First-principles data

Task: estimate the RPBE//r²SCAN+rVV10 result for the etch step (*O)SiCl3 + HF(g) → *OH + SiCl3F(g) (HF breaking the last Si-O back bond; once the site has reacted with 2 HCl) on (101) surface of α-cristobalite SiO$_{2}$ with 4.9 chlorine atoms per square nanometer (1.63 nm² supercell) (remark: not checked against measurements).
Answer: pre-reaction adsorption energy (negative = favorable) 0.25 eV, ΔE (separated reactants → separated products) -0.98 eV, reaction energy E$_{rxn}$ (separated reactants to separated products, best of the sites sampled) -1.03 eV, energy of the adsorbed products relative to the separated reactants -0.65 eV and E$_{des}$ of the gaseous product -0.34 eV

Task: estimate the harmonic transition-state theory on rev-vdW-DF2 result for the reaction (EtCp)* → cyclo[C(CHCH3)CHCHCHCH]* + H* on Co/Si-terminated CoSi2(110) (remark: this method missed its lab check on barriers).
Answer: log₁₀ of the forward rate constant k$_{f}$ (s⁻¹) at 200 °C 10.9, log₁₀ of the forward rate constant k$_{f}$ (s⁻¹) at 300 °C 11.0, log₁₀ of the forward rate constant k$_{f}$ (s⁻¹) at 400 °C 11.0 and log10(k$_{rev}$/s⁻¹) at 300 °C, per site at unit coverages 9.8

Task: estimate the HSE06-D3(BJ)//r²SCAN+rVV10 result for the reaction Hf(SCH3)2* + Cl* + CH3SH(g) → Hf(SCH3)3* + HCl(g) at a top Hf atom (originally bonded to 4 O and 3 Cl) on chlorinated ($\bar{1}$11) facet of m-HfO$_{2}$ carrying 9.2 Cl per square nanometre (surface unit cell of 1.31 nm²) (remark: not checked against measurements; includes the strain of a crowded layer; may include a rearrangement of the surface).
Answer: reaction energy of ligand uptake 0.24 eV

Q: What does ωB97X-D3(BJ) give for the product complex of the gas-phase abstraction Ru(dmbd)(CO)3 + O → Ru(CH3C(CH2)C(CH2)CH2)(CO)3 + OH (triplet; dmbd: 2,3-dimethylbutadiene)?
A: The entropy relative to the separated reactants at 298 K and 1 bar is -98.8 J/(mol K), the internuclear distance R(Ru–O) of the additional bond between the two reactant fragments is 2.02 Å, the Mayer bond order for the additional inter-reactant Ru-O bond is 0.82, the net charge of the first reactant fragment from Hirshfeld population analysis is 0.43 e and the net spin population (α − β) on the first reactant moiety is 1.93.